SevenNet-l3i5 (machine-learned potential) predicts that In$_3$Co$_2$Y$_3$ [P-62m, no. 189] has a bulk modulus of 69 GPa.